| compound | symmetry | case | theory | remark | result |
|---|---|---|---|---|---|
| an O vacancy near the interface of amorphous Al2O3 on amorphous SiO2 | - | 1.7 Å into the amorphous SiO2 from interface 1, at a site bonded to 2 Si | HISS | one site in one model; a metastable level in HSE06; the same calculation in HSE06 missed its lab check | defect level (+1/0) above EV of a-Al2O3 3.07 eV |
| decomposition of SiHCl3* into SiHCl2* and Cl* over Si/Ti-terminated TiSi2(131) in the C54 phase (lattice constants ordered a < b < c) | - | - | rev-vdW-DF2 | not checked against measurements | energy change of the surface reaction, each species adsorbed on its own -2.17 eV |
| tungsten carbide | P-6m2, no. 187 | freestanding 0.73-nm-thick (11-20)-oriented thin film, 5 ML thick | PBEsol on rescaled r²SCAN geometries | functionals differ widely on its moments | N(EF) 0.444 states/(eV atom) |
| the aqueous cleavage of the Y-O bond of Y(OH)F(H2O)-OY(OH)2(H2O) (a cluster model of Y2O3) by HF2⁻ | - | 3 further explicit waters, etchant at 1 mol/L, a path on which the metal first binds the new group | r²SCAN-D4/SMD//B3LYP-D4 | this method missed its lab check; includes the metal's uptake of water; the metal may hold too few waters; forms with a further bridge, which can be much lower, were left out | ΔG of the reactant complex vs. separated reactants (25 °C) -94.0 kJ mol⁻¹; relative Gibbs energy of TS1 (Y-F formation, 25 °C, separated reactants taken as zero) -75.9 kJ mol⁻¹; relative free energy ΔG of IM1 at 25 °C (bond still intact, new ligand other than water at the metal centre, separated reactants taken as zero) -121.2 kJ mol⁻¹; Gibbs free energy of TS2 (Y–F bond formation) relative to the separated reactants at 25 °C -87.7 kJ mol⁻¹; relative Gibbs energy ΔG of INT2 (bond uncleaved, incoming non-water group bound to the metal, 25 °C, separated reactants as zero) -133.3 kJ mol⁻¹; G(product complex) − G(separated reactants) at 25 °C -103.5 kJ mol⁻¹ |
| SiCl4 adsorbed on Si-terminated tetragonal MoSi2(112) precovered with 3.2 CH per nm² | - | 1.24 nm² cell | rev-vdW-DF2 | this method missed its lab check on clean surfaces | binding energy to the surface (negative if bound) -0.46 eV; change in adsorption energy relative to the clean surface (positive = weaker binding) -0.06 eV |
| Ni(111)-adsorbed SiH2OCH(CH2N(CH3)2)(CH3) | - | - | optB88-vdW//rev-vdW-DF2 | the same calculation in rev-vdW-DF2 missed its lab check | E_f vs. CH4(g), NH3(g), H2O(g), SiH4(g) and H2(g) 1.51 eV |
| the gas-phase ion-pair formation e⁻ + LaHEt2 → LaEt2⁺ + H⁻ + e⁻ | - | - | r²SCAN-D4//ωB97X-D3(BJ) | not checked against measurements | Eth (thermochemical, 0 K) 6.86 eV |
| Si at the Σ7 (0001) twist grain boundary in hcp Ru | - | one solute atom per 1.33 nm² | PBEsol | the same calculation in r2SCAN missed its lab check | solute segregation energy to the lowest-energy site from a substitutional site in bulk Ru (negative if bound) -0.64 eV |
| Σ25[001](710) STGB in BCC Mo | - | - | RPBE | not checked against measurements | work of separation (W_sep) 4.44 J/m^2 |
| Mg-doped rutile TiO2 with 1 Mg replacing Ti and 1 O vacancy per 8 formula units | - | most stable configuration found, (101)-oriented film coherently strained on MoO2, P1 symmetry, axes of the ideal rutile cell, monodomain, 0 K, fixed strain | LDA | the same calculation in r2SCAN+rVV10 missed its lab check; for one orientation of the dopants; the cell is polar, so this may be a frozen ferroelectric's response; undoped rutile TiO2 comes out much too soft | isotropic average of the static dielectric tensor 105; out-of-plane static dielectric constant 102; static relative permittivity along the a axis 82.3; b-axis static k value 81.8; static permittivity εc 152 |
| gaseous RuCpMe(CO) | - | name: carbonyl(cyclopentadienyl)(methyl)ruthenium | ωB97X-D3(BJ) | - | zero-point energy 3.520 eV |
| cleavage of chlorine from surface-bound SiClI, with SiI and Cl both staying adsorbed, on CoSi2(111) terminated by silicon | - | - | optB88-vdW//rev-vdW-DF2 | not checked against measurements | energy change of the surface reaction, each species adsorbed on its own 0.16 eV |
| clean Rh(111) surface | - | Cl atom (bonded to Hf, and to Rh of the surface; one of 3 alike) of intact adsorbed HfCl4, adsorbate coverage of 1.01 per nm² | r²SCAN+rVV10 | - | bond distance R(Cl–Hf) 2.51 Å; interatomic distance of the Cl-Rh bond (adsorbate to substrate) 2.41 Å; height above the topmost non-hydrogen atom of the adsorbate-free surface 2.5 Å |
| diamond cubic silicon | Fd-3m, no. 227 | interstitial Ar (Ar_i) diffusion, path: the lowest for long-range travel, charge 0 | r²SCAN | a rival form or path lies close; this method missed its lab check | activation energy for migration under hydrostatic strain, volume change -1.5% 1.183 eV; activation energy for migration under hydrostatic strain, volume change +1.5% 1.190 eV; lowest migration barrier over all orientations under -2% biaxial strain in the (001) plane 1.170 eV; lowest migration barrier over all orientations under +2% biaxial strain in the (001) plane 1.182 eV; migration energy at -1% strain under uniaxial stress along [110], most favorable orientation 1.109 eV; migration energy at +1% strain under uniaxial stress along [110], most favorable orientation 1.111 eV |
| CH3CCHC(a) → CH2CCHC(a) + H(a) on the Al-terminated (001) face of θ-CuAl2 | - | - | RPBE//rev-vdW-DF2 | not checked against measurements; the surface itself rearranges | energy change of the surface reaction, each species adsorbed on its own 0.83 eV |
| third transition state for cleavage of the Si–Ge bond in the SiGe cluster model SiH3-GeH3 by OH⁻ in aqueous solution | - | 3 further explicit waters, etchant at 1 mol/L, associative path; at this point: H transfer | B3LYP-D4/C-PCM | - | d(Si–Ge) for the bond to the leaving group 4.143 Å; magnitude of the unstable-mode frequency 1288 cm^-1 |
| third transition state in the aqueous cleavage of the Si-O bond of Si(OPO(OH)2)(OSiH3)2-OSiH3 (a cluster model of SiO2) by water | - | 3 further explicit waters, in pure water, associative path; at this point: H transfer | ωB97M-V/SMD//B3LYP-D4 | - | Wiberg bond order (WBO) of the silicon–oxygen bond to the leaving group 0.45; IAO charge on the central Si atom 1.87 e; IAO charge on the leaving O -0.90 e |
| Ge-doped 4H-SiC (P6₃mc, 1.0×10²¹ cm⁻³, 2.08% of Si sites substituted) | - | periodically repeated neutral dopants, h site coordinated by 4 C, r2SCAN lattice constants of the pristine host, site symmetry 3m, no SOC | TASK on r²SCAN geometries | not checked against measurements; another form is close in energy, and other methods may prefer it | ΔEV on doping (host-core aligned) 0.006 eV; spectral weight retained by the valence band edge 99 %; VBM weight on Ge 0.7 %; host-core-aligned shift of the conduction band minimum (CBM) with doping 0.018 eV; remaining spectral weight at the bottom of the conduction band 99 %; fraction of the conduction band edge state on germanium 1.4 % |
| bare TiN(100) surface | - | reaction Ta(NMe2)5 → Ta(NMe2)4* + NMe2* (Ta(NMe2)5 = pentakis(dimethylamido)tantalum), lateral cell area: 1.16 nm² | r²SCAN+rVV10 | not checked against measurements | energy of the adsorbed products relative to the separated reactants, with surface annealing -1.79 eV |
| product complex of the gas-phase protolysis Mo(CH2CHCH2)Cp(CO)2 + CH3OH → Mo(CH2CHCH2)(CH3O)(CO)2 + CpH | - | spin singlet | PW6B95-D3(BJ)//ωB97X-D3(BJ) | not checked against measurements | ΔH(298 K) relative to separated reactants 123.8 kJ mol⁻¹ |
| reaction Ir(C2H4)2(acac)* + O* → Ir(C2H4)2* + CH3C(O)2CHC(CH3)O* on Ir(211) | - | acac: acetylacetonate | r²SCAN+rVV10//rev-vdW-DF2 | the same calculation in rev-vdW-DF2 missed its lab check; only an estimate, as no saddle converged | ETS − EIS, with the reactants adsorbed separately as the initial state 2.15 eV |
| amorphous Ta2O5 surface with an OH density of 4.7 nm⁻² | - | tetrakis(dimethylamido)hafnium adsorbed on a full inhibitor layer of bis(dimethylamino)dimethylsilane (bound by SiMe2(NMe2)2 + H* → SiC4H12N* + C2H7N; 3.1 per nm²), less one molecule per cell,, lateral cell area: 1.27 nm² | ωB97M-V//r²SCAN+rVV10 | not checked against measurements; one patch of a glass that a learned potential made; the slab has a lower form | molecular E_ads, negative for exothermic adsorption -1.03 eV |
| otherwise H-covered 4H-SiC(000-1) | - | reaction SiH2(g) + CH3* → CH2(SiH3)* (insertion in a surface bond) at a surface C atom, a neighbouring C bears H, 0.98 nm² cell | transition-state theory on HSE06-D3(BJ)//r²SCAN+rVV10 | not checked against measurements | log10[k(1100 °C)/s⁻¹], starting from the adsorbed state 9.5; log10[k(1350 °C)/s⁻¹], starting from the adsorbed state 10.0; log10[k(1600 °C)/s⁻¹], starting from the adsorbed state 10.3 |
| ZrNCl (β form, freestanding monolayer) with C in place of one Cl atom | - | - | HSE06 | such sites, shapes and spins missed their lab check | N_↑ − N_↓ (q = 0) 1 μ_B; shortest C–N interatomic distance at charge 0 1.42 Å; Bader charge on C (q = 0) -0.51 e; N_↑ − N_↓ (q = -1) 0.0 μ_B; shortest C–N interatomic distance at charge -1 1.48 Å; Bader charge on C (q = -1) -0.94 e |
| reaction TeF5(g) + e⁻ → TeF4(g) + F⁻(g) | - | - | r²SCAN-D4//ωB97X-D3(BJ) | not checked against measurements | Eth (thermochemical, 0 K) -1.32 eV |
| Si3N4(0001) (β phase, NH2: 6.0 nm⁻², NH: 6.0 nm⁻²) | - | C atom (in C8H8O2Ru; bonded to H, 2 C and Ru; C-C 1.43 to 1.51 Å, C-Ru 2.23 Å; one of 2 alike) of the adsorbed product of the step Ru(chd)(CO)3 → Ru(chd)(CO)2* + CO (chd = 1,3-cyclohexadiene), adsorbate coverage of 0.67 per nm² | HSE06 ΔSCF on r²SCAN+rVV10 geometries | not checked against measurements; the product may have lower forms | core-level C 1s binding-energy shift (relative to C bonded to H, 2 C and Ru in gaseous Ru(chd)(CO)3, 1.43, 1.51 and 2.22 Å from its heavy neighbours) -2.15 eV |
| amorphous InGaZnO4 (cooled at 3 K/ps) | - | In atom (bonded to 6 O; to 5 O without the defect; 3.92 Å from the defect) at an O vacancy (charge +2; the missing O was bonded to 2 Ga and 1 Zn; nearest metals Ga at 1.9 Å, Zn at 1.9 Å, Ga at 2.0 Å, Zn at 3.2 Å and Zn at 3.3 Å) | r²SCAN | such values missed their lab check, which had only other elements; a learned potential made the glass | ¹¹⁵In NMR quadrupolar coupling parameter C_Q 178 MHz; asymmetry parameter of the nuclear quadrupole interaction 0.60 |
| amorphous Al2O3 surface with an OH density of 7.2 nm⁻² | - | reaction O-H* + WCl5 → O-WCl4* + HCl at a full inhibitor layer of (dimethylamino)trimethylsilane (bound by SiMe3(NMe2) + H* → SiC3H9* + C2H7N; 2.7 per nm²), 1.11 nm² slab cell, gas phase at 10 Pa | transition-state theory on rev-vdW-DF2//r²SCAN+rVV10 | not checked against measurements; from a constrained structure, not a true saddle; one patch of a glass that a learned potential made; the slab has a lower form; with estimated vibrations | log10 of the net rate per site in s⁻¹ at 250 °C, ignoring competing reactions -10.3; log10 of the net rate per site in s⁻¹ at 400 °C, ignoring competing reactions -8.1; log10 of the net rate per site in s⁻¹ at 550 °C, ignoring competing reactions -6.7 |
| gas-phase ion-pair formation e⁻ + MoCl2(NMe2) → MoCl2⁻ + NMe2⁺ + e⁻ | - | - | B2GP-PLYP-D3(BJ)//ωB97X-D3(BJ) | not checked against measurements; a ground state's spin is unsure; the ion is taken intact, though it has a lower isomer | Eth (thermochemical, 0 K) 10.00 eV |
| reaction Sc(MeCp)3(g) + 3 AlH3(N(CH3)3)(g) → Al3Sc(s) + 3 cyclo[C(CH2)CHCHCHCH](g) + 3 N(CH3)3(g) + 6 H2(g) | - | - | rev-vdW-DF2 | this method missed its lab check, putting depositions too far uphill | reaction energy from total electronic energies 5.46 eV; reaction free energy at 200 °C with each gas at 1 bar -0.13 eV; reaction free energy at 300 °C with each gas at 1 bar -1.15 eV; reaction free energy at 400 °C with each gas at 1 bar -2.18 eV |
| polar orthorhombic (Pca21) Hf0.5Zr0.5O2 with Al on 6.25% of the cation sites and compensating vacancies on 1.56% of the O sites | - | (111) epitaxial film, +1% biaxial strain, alloy modeled by one Hf15Zr15Al2O63 SQS | r²SCAN | not checked against measurements | mean static relative permittivity at constant strain 26.8; out-of-plane static dielectric constant at fixed strain 27.9; average ion-clamped dielectric constant ε∞ 4.75; clamped static relative permittivity along a (long axis) 20.9; static dielectric tensor component ε22 at constant strain 28.8; static dielectric constant along the polar c axis at fixed strain 30.7 |
| alpha-gallium nitride | - | Ni-on-Ga substitution (NiGa), minimum-energy configuration at every charge state | HSE06 | not checked against measurements | hydrostatic strain-induced shift in formation energy for charge state q = 0 at ΔV/V = -1.5% -14 meV; hydrostatic strain-induced shift in formation energy for charge state q = 0 at ΔV/V = +1.5% 13 meV; formation enthalpy change of the defect in charge state 0 with -2% equibiaxial strain in the (001) plane -40 meV; formation enthalpy change of the defect in charge state 0 with +2% equibiaxial strain in the (001) plane 20 meV; change in defect formation energy at -1% strain under uniaxial stress along [100] for charge state 0, most favorable orientation -6 meV; change in defect formation energy at +1% strain under uniaxial stress along [100] for charge state 0, most favorable orientation 4 meV |